Calculated properties

diamond cubic Si (Fd-3m), Ta_Si, charge -1, spin 1, about Td symmetry, nucleus: Ta with 4 Si at 2.49 Å, part of the defect and with the most spin by HSE06 (remark: transition-metal guests' couplings missed their lab check; much of the isotropic part may be the PAW potential's error; the PAW potential made test molecules' isotropic parts too large; the orbital term is left out, and may be large; the isotropic part lacks core polarization; in a test radical the isotropic part was over 25% off the all-electron value) → A(¹⁸¹Ta) principal component (smallest in magnitude) -85.9 MHz, ¹⁸¹Ta principal hyperfine constant of second-largest magnitude -85.9 MHz, tantalum-181 principal hyperfine parameter of greatest magnitude -85.9 MHz
beta-Si3N4, Ta_i, charge 0, spin 1/2, about S6 symmetry, nucleus: Ta with 6 N at 2.44 Å and 6 Si at 2.76 Å, part of the defect and with the most spin by HSE06 (remark: transition-metal guests' couplings missed their lab check; much of the isotropic part may be the PAW potential's error; the PAW potential made test molecules' isotropic parts too large; the orbital term is left out, and may be large; the isotropic part lacks core polarization; in a test radical the isotropic part was over 25% off the all-electron value) → A(¹⁸¹Ta) principal component (smallest in magnitude) 1789 MHz, ¹⁸¹Ta principal hyperfine constant of second-largest magnitude 1796 MHz, tantalum-181 principal hyperfine parameter of greatest magnitude 1796 MHz